At the SCAN level, a 2D sheet of ordered W₀.₅Mo₀.₅Se₀.₅Te₁.₅ (Pmn2₁) (1 layer) shows a hole mass (harmonic mean over directions) of 0.533 m_e.

At the SCAN+rVV10 level, α-nickel molybdate (C2/m) (remark: doubtful: it includes the strain energy of another functional's geometry) shows an energy of formation of -2.0 eV/atom. Experimentally, it has a formation enthalpy of -251.3 kcal/mol (298 K).

At the PET-OMAD-S (machine-learned potential) level, SrMg4 (I4/m) shows a bulk modulus of 25 GPa.

According to r2SCAN+rVV10, the (100) surface of CaPdMnGe2 (I-4m2) (8.3 Å film) has a net moment of 0.7 μB/atom.

At the PET-OMat-S (machine-learned potential) level, Mn3FeNi2 (P4/mmm) shows a lowest optical phonon at the zone centre (negative if imaginary) of 126.3 cm⁻¹.

According to DFT (r2SCAN), a (1 0 0)-oriented ScFeC₂ surface (P4/nmm) (6.6 Å film) has a mean distance to the nearest neighbour of 1.754 Å, a distance between the film's outermost nuclei of 5.178 Å and a shortest distance between two atoms of 1.298 Å.

According to DFT-PBEsol, a neutral Hf vacancy (site 2 of 2) in Hf2AsP (R3m) (52-atom cell, from the pure elements) has a defect formation energy of 3.8 eV.

According to DFT (LDA), a (0 0 1)-oriented γ-manganese dioxide surface (C2/m) (19.6 Å film) (remark: not the ground state) has a largest spin moment on one atom of 2.959 μB.

At the HSE12 level, a (1 0 0)-oriented Ag₄Al₅ surface (P1̄) (4.0 Å film) shows a density of states within about 0.2 eV of the Fermi level of 0.354 states/eV per atom.

At the DFT-PBEsol level, In2AlPAs2 (P1) shows a lattice constant a of 4.157 Å, a lattice constant b of 7.181 Å and a lattice constant c of 10.98 Å.

At the DFT (r2SCAN) level, a neutral Sb-on-Ga antisite defect in ordered Ga₀.₂₅Al₀.₇₅Sb (P3m1) (32-atom cell) shows a mean outward shift of the defect site's first shell of neighbours of 0.294 Å and a largest shift of a host atom of 1.200 Å.

At the PET-MAD-S 1.6 (machine-learned potential) level, a (1 1 0)-oriented ScPdCuSn surface (F4̄3m) (6.8 Å film) shows a surface energy of 1.3 J/m2.

At the vdW-DF2 level, Mg₄La₂PtAg (Amm2) shows a density of states within about 0.2 eV of the Fermi level of 0.584 states/eV per atom.

At the r2SCAN+rVV10 level, a (1 1 0)-oriented Ta₂MnFe surface (Fm3̄m) (6.4 Å film) (remark: doubtful: it includes the strain energy of another functional's geometry) shows a surface energy of 3.0 J/m2.

At the hybrid DFT (HSE06) level, a neutral Cr-site vacancy in Ta₅Cr (Cmmm) (24-atom cell) shows a density of states within about 0.4 eV of the Fermi level of 0.886 states/eV per atom.

At the DFT (r2SCAN) level, SrCa₂MgAu₄ (R3̄m) shows a lattice constant a of 5.022 Å and a lattice constant c of 26.07 Å.

At the DFT-PBEsol level, the (11-20) surface of LiBaAlF6 (P312) (10.3 Å film) shows an electron affinity of 1.7 eV.

According to vdW-DF2, ordered In₀.₇₅Ga₀.₂₅P₀.₅Sb₀.₅ (R3m) has a density of states within about 0.2 eV of the Fermi level of 0.042 states/eV per atom.

According to rMS-RPBEl, a neutral Ni-site vacancy (site 4 of 4) in NiTeO₂ (P1) (32-atom cell, from the pure elements) (remark: doubtful: it includes the strain energy of another functional's geometry) has a defect formation energy of 0.4 eV.

At the HSEsol level, a (1 0 0)-oriented TiCu₈ surface (I4/mmm) (7.7 Å film) shows a density of states within about 0.2 eV of the Fermi level of 0.441 states/eV per atom.

According to DFT (r2SCAN), the (100) surface of KCeSe4 (P4/nbm) (9.4 Å film) has a largest spin moment on one atom of 0.960 μB.

According to TASK, Bi-site Si in SrBi₂Al₂O₇ (R32) (1 in 8) has a net spin moment of the cell of 0.997 μB and a largest spin moment on one atom of 0.261 μB.

According to DFT (r2SCAN), ScAgZrS₄ (Imma) has a lattice constant a of 7.593 Å, a lattice constant b of 7.597 Å and a lattice constant c of 10.73 Å.

At the hybrid DFT (HSE06) level, Ga4AlSb5 (I-4m2) shows a calculated band gap of 0.9 eV. Experiment gives Al0.2Ga0.8Sb (alloy, F-43m) a band gap of 0.94 eV (300 K, cast ingot, p-type 8.6e17 to 2.8e18 cm-3, optical).

At the DFT-PBEsol level, a (110)-oriented film of GdCu (about 12 Å thick, with In for the outermost Cu) shows a density of states within about 0.2 eV of the Fermi level of 0.955 states/eV per atom, a spin polarisation near the Fermi level of 5.09 % and a largest spin moment on one atom of 7.081 μB.

According to WC, the (11-20) surface of ScSH (P-6m2) (6.9 Å film) has a calculated band gap of 1.5 eV.

According to PET-MAD-S 1.6 (machine-learned potential), Pt₂AuCu (P6₃/mmc) has a lowest optical phonon at the zone centre (negative if imaginary) of 24.10 cm⁻¹.

According to DFT-PBEsol, Sb substituting for Te in CsAcTe2 (R-3m) (25% Sb) (remark: doubtful: the moment doesn't fit the electron count, so bands are partly filled on this k-mesh) has a net spin moment of the cell of 0.556 μB and a largest spin moment on one atom of 0.330 μB.

At the DFT-PBEsol level, a neutral Rh-site vacancy in ScRhNi₂B (P4/mmm) (30-atom cell, from the pure elements) shows a defect formation energy of -0.1 eV.

According to DFT-PBEsol, Zn-site Li in BaAg₂Zn₂ (I4/mmm) (1 in 10) has a density of states within about 0.4 eV of the Fermi level of 0.499 states/eV per atom.

At the optB88-vdW level, a (1 0 0)-oriented BaInP surface (Pnma) (11.4 Å film) (remark: doubtful: it includes the strain energy of another functional's geometry) shows a surface energy of 0.9 J/m2.

According to hybrid DFT (HSE06), ordered In₀.₂Ga₀.₈Sb (Imm2) has a mean electron mass of 0.03 m_e.